Simulation summary

Crystal  Symmetry  System  Theory  Remark  Result  experiment
HgSe  Pnma  -  rev-vdW-DF2  -  hole mass (harmonic mean over directions) 0.573 m_e  HgSe (zinc blende, F-43m): hole mass = 0.78 m_e
C₁₄H₁₄Cl₂CdN₂O  P1̄, no. 2  -  r2SCAN+D4  doubtful  hole mass (harmonic mean over directions) 2.467 m_e  -
Pb₅S₂SeTe₂  I4mm, no. 107  -  r²SCAN  -  hole mass (harmonic mean over directions) 0.303 m_e  -
α-rhombohedral B  -  uniaxial ε_[112̄0] = +1.6%, ε⊥ = 0  GGA-PBEsol  -  hole mass (harmonic mean over directions) 0.287 m_e; energy relative to the unstrained cell 1.973 meV/atom; uniaxial stress, positive in tension 6.981 GPa  unstrained B (β-rhombohedral, R-3m): hole mass = 1.8 m_e
HgNaTe  C2/m, no. 12  -  GGA-PBEsol  -  hole mass (harmonic mean over directions) 0.364 m_e  -
Al4GeSb2Se  I-42m  -  r²SCAN  -  hole mass (harmonic mean over directions) 0.238 m_e; shear modulus (Hill average) 33.52 GPa; Young's modulus (Hill average) 84.30 GPa; elastic constant C11 88.29 GPa; elastic constant C12 43.22 GPa  -
Li2SiTeO6  R3  -  mBEEF  -  hole mass (harmonic mean over directions) 3.472 m_e  -
PbMg₃SrN₄  Cm, no. 8  -3% strain applied along the [001] axis  r²SCAN  -  hole mass (harmonic mean over directions) 2.087 m_e; energy relative to the unstrained cell 6.514 meV/atom; uniaxial stress, positive in tension -4.598 GPa  -